Simulation summary

transition-state theory on HSE06-D3(BJ)//r2SCAN+rVV10 gives the etch step (*Si)2(*SiCl)Si• + CH2F2(g) → (*Si)2(*SiCl)SiF + CH2F(g) (the dangling bond taking F from CH2F2) on Si(100)-(2×1):Cl with one Cl per dimer atom (periodic slab with a lateral area of 1.18 nm²) (remark: this method missed its lab check on barriers; its electronic state is in doubt; semilocal DFT tends to lower or remove radicals' barriers) a log10 of the rate of crossing the barrier in s⁻¹ (from the gas at 1 Torr, per free site, 25 °C) of -10.0, a log10 of the rate of crossing the barrier in s⁻¹ (from the gas at 1 Torr, per free site, 250 °C) of -4.3, a log10 of the rate of crossing the barrier in s⁻¹ (from the gas at 1 Torr, per free site, 600 °C) of -1.0, a log10 of the rate constant of crossing the barrier in s⁻¹ (from the adsorbed state, 25 °C) of -2.4 and a log10 of the rate constant of crossing the barrier in s⁻¹ (from the adsorbed state, 250 °C) of 4.2. transition-state theory on r2SCAN+rVV10 predicts that the ligand transfer F* + BCl3 → Cl* + BFCl2, which hands Cl to a top Si atom (originally bonded to 3 O and 1 F) on amorphous SiO2 with 4.1 F per nm² (1.45 nm² cell) (remark: this method missed its lab check on barriers; one patch of a glass that a learned potential made) has a log10 of the rate of crossing the barrier in s⁻¹ (from the gas at 1 Torr, per free site, 150 °C) of -13.2, a log10 of the rate of crossing the barrier in s⁻¹ (from the gas at 1 Torr, per free site, 250 °C) of -10.5, a log10 of the rate of crossing the barrier in s⁻¹ (from the gas at 1 Torr, per free site, 350 °C) of -8.7, a log10 of the rate constant of crossing the barrier in s⁻¹ (from the adsorbed state, 150 °C) of -7.4, a log10 of the rate constant of crossing the barrier in s⁻¹ (from the adsorbed state, 250 °C) of -3.8 and a log10 of the rate constant of crossing the barrier in s⁻¹ (from the adsorbed state, 350 °C) of -1.4.